{"formula": "gaseous PMe2(SiMe3)", "case": "name: dimethyl(trimethylsilyl)phosphine", "xc": "ωB97M-V//ωB97X-D3(BJ)", "P 3p share of the orbital emptied by vertical ionization [%]": 68, "H 1s share of the orbital emptied by vertical ionization [%]": 9, "C 2p share of the orbital emptied by vertical ionization [%]": 8, "P 3s share of the orbital emptied by vertical ionization [%]": 8, "Si 3p share of the orbital emptied by vertical ionization [%]": 5, "root-mean-square radius of the orbital emptied by vertical ionization [Å]": 1.8}